With r²SCAN+D3(BJ), we obtain for a sheet of SbInSeTe2 (remark: doubtful) an ionization potential (IP) of 4.97 eV. With MACE-MPA-0 (machine-learned potential), we obtain for lanthanum monobismuthide [Fm-3m, #225] an average volume per atom of 37.2 Å³ per atom. With DFT (PBEsol), we obtain for GaNaSe₂ [I4/mcm, #140] a hole effective mass (harmonic mean over directions) of 0.583 m0, a G_VRH of 14.94 GPa, a VRH Young's modulus of 38.71 GPa, an elastic stiffness c11 of 41.25 GPa and an elastic stiffness c12 of 30.03 GPa. With PBE+U, we obtain for Mg2VAs2O9 [I4cm] an a-axis lattice constant of 9.241 angstrom and a c-axis lattice parameter of 9.681 angstrom.